1. Li2BeF4 [Cmcm], (100) surface: r2SCAN meta-GGA surface energy 0.40 J/m2
2. MnNiAs(111) slab [P4/nmm]: r2SCAN meta-GGA surface energy 1.06 J/m2